HfMoN2 in P3m1, neutral Hf vacancy, 36-atom cell by r2SCAN => average outward movement of the atoms coordinating the defect site 0.060 Å, maximum displacement of a host atom from its unrelaxed position 0.071 Å
AlBN2 in P3m1, trigonal, neutral antisite aluminum on the boron sublattice, biaxial ε_∥ = -1% on (0001), 36 atoms/cell by PBEsol => average outward movement of the atoms coordinating the defect site 0.205 Å, maximum displacement of a host atom from its unrelaxed position 0.207 Å
CdSnSeTe in R3m, neutral Sn-on-Se antisite, 28-atom cell by PBE => average outward movement of the atoms coordinating the defect site 0.045 Å, maximum displacement of a host atom from its unrelaxed position 0.140 Å
rutile (titanium(IV) oxide), neutral vacant oxygen site, 48 atoms per supercell by PBE => average outward movement of the atoms coordinating the defect site 0.315 Å, maximum displacement of a host atom from its unrelaxed position 0.345 Å